First-principles data

crystal  symmetry  case  theory  remark  surface energy per unit area [J m⁻²]
FeAl6  Cmcm  (221) surface plane, spin-restricted  r²SCAN  -  1.30
Ir3Ge7  Im-3m  (321) surface plane  r²SCAN  -  1.04
Bi12SnO20  I23  (211) surface  r²SCAN  -  0.55
RbMo3Te3  P63/m  (10-10) surface  r2SCAN+rVV10  -  0.28
Sr2MnSn2O8  C2/m  (42-1) surface  r2SCAN+rVV10  -  1.16
CdZnSn2As4  I-4  (001) surface plane  r2SCAN+rVV10  -  0.81
TlPrTe4  P4/nbm  (001) surface  r²SCAN  -  0.15
KSrVO4  Pnma  (210) surface plane  r²SCAN  -  0.60
BaPt5  P6/mmm  (30-31) surface plane  r²SCAN  -  1.45
Hf2Ge  I4/mcm  (312) surface  r2SCAN+rVV10  -  2.40
Pb15Tm8ZnSb8O48  P1  (1-10) surface plane  r²SCAN  -  0.83
Be2Sn2AsP3  C2  (31-1) surface plane  r²SCAN  -  0.98
Pr3Si2S8Cl  C2/c  (312) surface plane  r²SCAN  -  0.48
BiScS3  R3c  (11-20) surface  r2SCAN+rVV10  -  0.76
K2Pt(CN)6  P-31m  (10-11) surface  r2SCAN+rVV10  perhaps lowered by a distortion  0.26
Sr2RhTaO6  I4/m  (103) surface plane  r²SCAN  may be polar  1.63
V2InN  P6_3/mmc  (20-23) surface plane  r²SCAN  -  1.63
La3Co4Si4  I-43m  (110) surface  r²SCAN  -  1.50
Ag6Au3Cd2  P-1  (210) surface plane  r²SCAN  -  0.87
LiScO2  I4_1/amd  (100) surface plane  r2SCAN+rVV10  -  1.21
AgV2O6  P-1  (01-2) surface  r²SCAN  -  0.53
antiperovskite La3AlN  -  (100) surface plane  PBEsol  -  0.91
spiroffite-type Co2Te3O8  -  (100) surface plane  r2SCAN+rVV10  -  0.68
Mg8GaSb7F40  P1  (010) surface plane  r²SCAN  -  0.33